Computed values

Calculations on near-interfacial V_O in an amorphous HfO2/In3GaZn2O8 bilayer, both layers amorphous (2.9 Å into the amorphous In3GaZn2O8 from interface 1, total charge 0, reaction: the O vacancy + H2 → 2 H on its cations) with RPBE (remark: one path at one site in one model; not checked against measurements) yield an apparent reaction barrier measured from the isolated neutral site and gaseous H2 of 2.62 eV and a FS energy referenced to the separated reactants, neutral site and gas-phase H2 of 1.62 eV. With r2SCAN+rVV10, we obtain for a regular Si-O bond near the interface of amorphous SiO2 on amorphous InGaZnO4 (model 2) (2.1 Å into the amorphous SiO2 from interface 1, total charge 0, reaction: Si-O + H2 → Si-H + H-O) (remark: one path at one site in one model; may include a change elsewhere in the stack; not checked against measurements) an apparent reaction barrier measured from the isolated neutral site and gaseous H2 of 2.55 eV and a FS energy referenced to the separated reactants, neutral site and gas-phase H2 of 1.58 eV.